With r²SCAN, we obtain for Mo$_4$Y$_2$O$_{15}$ [P2$_1$/c] a cohesive energy of 6.10 eV per atom.
Calculations on NiTa$_2$S$_5$ [Cmcm] with r2SCAN+rVV10 yield a cohesive energy of 5.69 eV per atom.
Calculations on Tl2O3 [Ia-3] with r2SCAN+rVV10 yield a cohesive energy of 3.49 eV per atom. As measured, it has a cohesive energy of 3.12 eV per atom (heats of formation).
Calculations on InBa$_3$S$_4$Cl [I4/mcm] with r²SCAN yield a cohesive energy of 4.50 eV per atom.
Calculations on rhombohedral LaAlO3 [R-3c] with r2SCAN+rVV10 yield a cohesive energy of 7.00 eV per atom.
With r²SCAN, we obtain for LuLiF$_4$ [I4$_1$/a] a cohesive energy of 5.55 eV per atom.
With r²SCAN, we obtain for SnGa$_4$Se$_7$ [Pc] a cohesive energy of 3.37 eV per atom.
With RPA, we obtain for Al$_2$Os [I4/mmm] (on the r2SCAN structure) a cohesive energy of 5.63 eV per atom.
With r2SCAN+rVV10, we obtain for YB$_6$ [Pm-3m] a cohesive energy of 6.49 eV per atom.
Calculations on half-Heusler BiPtLu with r2SCAN+rVV10 yield a cohesive energy of 5.51 eV per atom.
With r²SCAN, we obtain for Au$_2$Nb [P6/mmm] a cohesive energy of 4.56 eV per atom.
Calculations on CsOH [Cmc2$_1$] with r²SCAN yield a cohesive energy of 3.36 eV per atom.